{"formula": "model Cu native oxide (Cu2O(100), [μ-OH] = 5.6 nm⁻²) vs. a-SiO2 ([OH] = 4.1 nm⁻²)", "case": "initial uptake of HfCl4 after the inhibitor butylphosphonic acid (100 Pa; a layer with a one-molecule gap in each cell wherever it stays), P_prec = 10 Pa", "xc": "transition-state theory on rev-vdW-DF2//r2SCAN+rVV10 (no better than guessing on published processes)", "remark": "this method missed its lab check on sticking probabilities; first steps on ideal surfaces, not a film's selectivity; one patch of a glass that a learned potential made; the slab has a lower form; this approach missed its lab check on selectivity; uptake on SiO2 may be too high; uptake on oxidised Cu is rough", "decades of uptake selectivity, oxidised Cu over SiO2, at 150 °C": -18.1, "decades of uptake selectivity, oxidised Cu over SiO2, at 250 °C": -15.4, "decades of uptake selectivity, oxidised Cu over SiO2, at 350 °C": -13.5}